Computed values

According to DFT-HSE06, Ca2Ge3O8 (space group C2/m) has a calculated least direct gap of 5.38 eV and a calculated band gap with spin-orbit coupling of 5.06 eV. According to DFT-HSE06, zinc-blende MgSe (space group F-43m) has a calculated least direct gap of 3.60 eV, a calculated band gap with spin-orbit coupling of 3.46 eV, a density of 3.24 g/cm³ and an energy above competing phases of 6 meV/atom. In experiments on it, the band gap is 4.05 eV (zinc blende, 300 K). In experiments on MgSe (rock salt, Fm-3m), the density is 4.21 g/cm³. According to DFT-HSE06, MnSeTe<sub>4</sub>Zn<sub>4</sub> (space group I-4) has a calculated least direct gap of 2.44 eV. According to DFT-HSE06, Na2Mo2O7 (space group P-1) has a calculated least direct gap of 4.68 eV.